Computed values

Formula, Symmetry, Functional, Result
HfNbB2, Amm2, r²SCAN, Hf 5d PDOS per atom integrated over occupied states 3.0; DOS-weighted average of E − EF over occupied Hf 5d states -2.50 eV; Nb 4d PDOS per atom integrated over occupied states 4.1; DOS-weighted average of E − EF over occupied Nb 4d states -2.39 eV; B 2p PDOS per atom integrated over occupied states 2.5; DOS-weighted average of E − EF over occupied B 2p states -3.67 eV
Au4SiSb, "P-1, triclinic", HSE, computed band-gap energy (incl. SOC) 0.00 eV
C11H10N4O3, "P-1, triclinic", r²SCAN+rVV10, modulus of elasticity in shear 7.6 GPa; Young's modulus of elasticity 19.9 GPa; Poisson's ratio 0.32; density 1.58 g/cm³; B 14.7 GPa; universal anisotropy 13
TaNb4S8, "P63/mmc, hexagonal", HSE, computed Eg 0.0 eV
HgSnSe, R3m, r²SCAN+rVV10, rate of change of the band gap with pressure -397 meV/GPa; computed ∂Eg/∂(ln V) 4.83 eV; computed rate of change of the minimum vertical gap with the natural logarithm of volume 4.20 eV; B 12.2 GPa
SrRhSi3, "I4mm, tetragonal", r²SCAN, average Sr Bader charge 1.35 e; average Rh Bader charge -1.37 e; average Si Bader charge 0.01 e
V2Te3, "P21/m, monoclinic", r²SCAN, T_Curie 352 K; mean-field ordering temperature 697 K; asymptotic Curie temperature 484 K; energy width of the spin-wave spectrum 295 meV
Nb2FeCoIr2Zn2, "P-4m2, tetragonal", r²SCAN, Bader volume averaged over Nb sites 12.7 Å3; Bader volume averaged over Fe sites 12.3 Å3; Bader volume averaged over Co sites 12.6 Å3; Bader volume averaged over Ir sites 20.5 Å3; Bader volume averaged over Zn sites 11.4 Å3